DFT results

| formula | space group | system | theory | result |
|---|---|---|---|---|
| H-phase AlTi2N | - | -2% biaxial strain in the (0001) plane | BLYP | density of electronic states g(E) within roughly 0.2 eV on either side of the Fermi level 0.460 states/eV per atom |
| Mn4BaO8 | R-3m | on the lattice of CaMn4O8 | WC | net magnetization 0.77 Bohr magnetons per atom |
| PbBeS2 | I4/mcm | - | r2SCAN meta-GGA | atomic volume 19.3 A^3/atom |
| Sn2CdCa | P4/mmm | +2.4% biaxial strain in the (001) plane, other dimensions held | DFT (PBE) | density of electronic states g(E) within roughly 0.2 eV on either side of the Fermi level 0.425 states/eV per atom; mean in-plane normal stress in the tension-positive convention 2.092 GPa |